Compound & Symmetry & Theory & Result \\
\hline
AlSi$_{6}$ & R$\bar{3}$m & r²SCAN & volume 21.5 Å³ per atom \\
NiAlSb & R$\bar{3}$m & r2SCAN+rVV10 & net moment 0.00 μB per atom \\